Simulation summary

An Au interstitial defect in β-silicon nitride (charge -2, spin 1/2, about Cs symmetry, nucleus: N with 3 Si at 1.69 to 1.82 Å, 1.82 Å from the atom with the most spin, mean of 2 alike) was studied in r2SCAN on HSE06 geometries (remark: this charge is never the stable one; in a test radical the isotropic part was over 25% off the all-electron value), where its ¹⁴N Fermi contact hyperfine constant equals 28.3 MHz and its ¹⁴N anisotropic hyperfine constant b (A∥ = a + 2b) equals 1.84 MHz.

Within r2SCAN+rVV10, Ta single atom on pristine 1T-phase ZrS$_{2}$ monolayer, free-standing (where the adatom comes to rest) is found to have a Ta Bader charge of 1.19 e, a Ta magnetic moment (Hirshfeld) of 0.39 Bohr magnetons, a total magnetic moment of 1 Bohr magnetons, a shortest tantalum–sulfur distance of 2.32 angstrom and a shortest tantalum–zirconium distance of 2.99 angstrom.

Within DFT (PBEsol), tetragonal (P42/nmc) Hf0.5Zr0.5O2 with Cd on 3.12% of the cation sites and compensating vacancies on 1.56% of the O sites (stress-free, one quasi-random Zr16Hf15CdO63 cell) (remark: the same calculation in r2SCAN+rVV10 missed its lab check) is found to have an E − E_Pca2_1 of 37.1 meV per formula unit.

A C atom (in C2H5S; bonded to 2 H, C and S) of reacted EtSH (split into C2H5S (on Ta) and H (on Ta)) on bare (110)-oriented tantalum surface (at a coverage of 0.81/nm²) was studied in PBEsol ΔSCF on r2SCAN+rVV10 geometries (remark: not checked against measurements; other products may be lower), where its core-level C 1s binding-energy shift (relative to C bonded to 2 H, C and S in gaseous EtSH, after adding the adsorbate-free surface's work function) equals -1.65 eV.

Within a collision-limit estimate on ωB97M(2)//PBE0-D3(BJ), the gas-phase reaction AlHCl2 → AlHCl + Cl (remark: not checked against measurements) is found to have a maximum possible log10 k∞ at 200 °C, k∞ in s⁻¹ of -37.4, a maximum possible log10 k∞ at 300 °C, k∞ in s⁻¹ of -28.0 and a maximum possible log10 k∞ at 400 °C, k∞ in s⁻¹ of -21.3.

Substitutional Cl (Cl_W) in the off-centre configuration in pentatungsten trisilicide (I4/mcm) (Wyckoff position 16k, occupied by W) was studied in DFT (r2SCAN) (remark: not checked against measurements), where its relative formation energy of Cl (most stable site = 0) under extreme W-rich conditions, at which a native defect forms at no energy cost equals 0.13 eV, its relative formation energy of Cl (most stable site = 0) under extreme Si-rich conditions, at which a native defect forms at no energy cost equals 0.00 eV and its relative formation energy of Cl (most stable site = 0) at chemical potentials midway between the two limits equals 0.00 eV.

a bilayer of WSSe (S-W-Se from the bottom) sliding from AbA BcB to AbA CaC stacking (anion positions in capital letters, lowest atomic plane first) was studied in DFT-LDA (remark: not checked against measurements), where its in-plane lattice constant held at the single-layer value equals 3.191 angstrom, its change in the vacuum-to-vacuum electric potential difference, top minus bottom equals 150.6 mV, its switchable out-of-plane polarization P_2D (half the absolute change in dipole per area) equals 0.667 pC/m, its sliding barrier (out of AbA BcB stacking) equals 22.95 meV per unit cell, its sliding barrier per area (out of AbA BcB stacking) equals 2.603 meV/Å² and its interlayer sliding barrier starting from the AbA CaC configuration equals 13.42 meV per unit cell.

a free-standing rock-salt (Fm-3m) MgO(110) slab with 10 cation layers (double-sided adsorption, 3 H$_{2}$O per side per (2×2) cell of 50 Å²) was studied in r2SCAN+rVV10 (remark: not checked against measurements), where its surface stress σ$_{s}$ parallel to the 5.92 Å side of the cell (+ tensile, − compressive) equals -2.80 N/m, its surface stress perpendicular to the 5.92 Å cell edge (tensile positive) equals -0.95 N/m and its magnitude of the surface stress f$_{xy}$ (x along the 5.92 Å cell edge) equals 0.04 N/m.

the reaction Ta(CH3)3Cl2* → Ta(CH2)(CH3)2Cl2* + H* on N-terminated ε-TaN(10-11) was studied in harmonic transition-state theory on r2SCAN+rVV10//rev-vdW-DF2 (remark: the same calculation in rev-vdW-DF2 missed its lab check on barriers; it probably has a faster way to split), where its log10(k$_{f}$/s⁻¹) at 200 °C equals 9.8, its log10(k$_{f}$/s⁻¹) at 300 °C equals 10.4, its log10(k$_{f}$/s⁻¹) at 400 °C equals 10.8, its log10 of the reverse reaction rate per site in s⁻¹ at unit coverages and 300 °C equals -3.0 and its log10 of the reactive uptake coefficient per gas-surface collision at T = 300 °C equals 0.0.

Within hybrid DFT (HSE06), the tetragonal P42/nmc phase of HfO$_{2}$ in which silicon replaces 12.5% of the cations and fills consecutive cation planes normal to the polar phase's a axis one at a time (variable-cell relaxation to zero stress, Hf$_{28}$Si$_{4}$O$_{64}$ supercell) (remark: not checked against measurements; the tetragonal cell is distorted, and is tetragonal only on average) is found to have a smallest of the three pseudocubic lattice parameters of 5.059 angstrom, an intermediate axis length of the pseudocubic unit cell of 5.083 angstrom and a longest pseudocubic lattice parameter of 5.148 angstrom.

Within DFT (r2SCAN), an O atom (bonded to 2 In, 1 Ga and 1 Zn; 3.15 Å from the defect) at an O vacancy holding two H (charge +2; as one H on metal and a hydroxyl; the missing O was bonded to 2 In and 1 Ga; nearest metals Ga at 1.8 Å, In at 2.4 Å, Zn at 2.9 Å, In at 3.0 Å and In at 3.7 Å) in melt-quenched amorphous InGaZnO$_{4}$ (quench rate 270 K/ps) (remark: not checked against measurements; a learned potential made the glass; without the cell's charged background, about 0.2 eV higher per unit of positive charge; with the core hole its sign may differ) is found to have an O 1s XPS binding energy shift (initial-state approximation) referenced to the mean of all O sites in the defect-free film of -0.05 eV and an initial-state ΔBE(O 1s) vs. the same atom without the defect of -0.19 eV.

Sc-substituted polar orthorhombic Hf$_{0.25}$Zr$_{0.75}$O$_{2}$ with Sc on 6.25% of cation sites and 1.56% of the O sites vacant to compensate it (unstressed, disorder represented by a single Zr$_{23}$Hf$_{7}$Sc$_{2}$O$_{63}$ quasirandom cell) was studied in DFT (r2SCAN), where its mean static relative permittivity at constant strain equals 24.6, its static dielectric constant along the long a axis at fixed strain equals 21.1, its constant-strain static dielectric constant, b-axis component equals 26.0 and its κ along the polar axis c (static, fixed strain) equals 26.7.

C on As's site at the As core of the Lomer edge dislocation in GaAs (F-43m) (Burgers vector 1/2⟨110⟩, line along ⟨110⟩, glide plane (001), core structure: 5/7 ring, one defect per 16.0 Å of line) was studied in dielectric-dependent r2SCAN hybrid on r2SCAN geometries (remark: the same calculation in r2SCAN missed its lab check in Si; includes the potential of a charged line, which depends on the cell; the crystal between the cell's cores is strongly sheared), where its defect–dislocation interaction energy at defect charge q = -1, with attraction counted as positive equals 1.50 eV.

Within LAK on r2SCAN geometries, an O atom (bonded to 2 Ga and 1 Zn; 2.36 Å from the defect) at an O vacancy holding one H (charge -1; as H on metal; the missing O was bonded to 3 Ga; nearest metals Ga at 1.5 Å, Ga at 1.6 Å, Ga at 2.1 Å, Ga at 2.7 Å and Ga at 3.4 Å) in amorphous InGaZnO_x (In/Ga/Zn molar ratio 1/4/1) (remark: such values missed their lab check; a learned potential made the glass; metals trap two of the electrons, and in HSE06 such forms are almost never as stable as charge +1) is found to have a NQCC C_Q for ¹⁷O of 4.66 MHz.

Within rev-vdW-DF2, an ordered monolayer of the alcohol C18H38O (R-OH → RO* + H*, R = octadecyl, H* on a surface anion) on bare monoclinic ZrO2(-111) (4.51 molecules per nm², 2 per cell) (remark: this kind of calculation missed its lab check; such tilts were far too large; protons moved, so the layer isn't quite the equation's product) is found to have an average angle between the molecular tails and the surface normal of 41.5 degrees.

Within RPBE//rev-vdW-DF2, cleavage of hydrogen from surface-bound CH$_{3}$CH(CH$_{3}$)NCCH$_{3}$, with CH$_{3}$C(CH$_{3}$)NCCH$_{3}$ and H both staying adsorbed, on CoSi$_{2}$(111) terminated by silicon (remark: not checked against measurements) is found to have a surface reaction energy ΔE, each adsorbate in its own cell of 0.69 eV.